Calculations on the recoil ejection of H from the surface of H-terminated Si(111) (one H per surface Si atom) (T = 0 K, cell area A = 1.15 nm², outward recoil ⊥ surface, outermost H bound to 1 surface Si) with r2SCAN+rVV10 on r2SCAN geometries (remark: the same calculation in r2SCAN missed its lab check on differences between elements' cohesive energies) yield a rigid dissociation energy for loss of neutral H (no atoms relaxed) of 3.52 eV.